Compound  Space group  Case  Method  Remark  ΔE_sub [eV]
ZnSb2  P4_32_12, No. 96  substitutional Cd on the Zn site (CdZn), 1-in-8 replacement  r2SCAN  -  0.1
BaPt2Zn2  I4/mmm, No. 139  substitutional La on the Ba site (LaBa), 1-in-5 replacement  r2SCAN+SOC  -  -0.9
V7Pt  Im-3m, No. 229  substitutional Cu on the Pt site (Cu_Pt), 1-in-4 replacement  MACE-MPA-0 (machine-learned potential)  -  1.8
Ca2PtSi  R3m  Au substituting for Pt, 1 in 7  PBEsol  doubtful  0.8